Compound & Symmetry & System & Theory & Remark & Sole stable charge state [e] \\
\hline
α-GeTe & No. 160 & Pb dopant on a Ge site & DD-RSH-CAM & this method missed its lab check & 0.00 \\